Task: estimate the r2SCAN+rVV10 result for the indium gallium telluride InGa2Te3 (#12).
Answer: elastic constant (C44) 11.5 GPa, elastic constant (C55) 10.0 GPa, elastic constant (C66) 18.4 GPa, elastic constant (C15) 5.3 GPa, elastic constant (C25) 5.2 GPa and elastic constant (C35) 7.6 GPa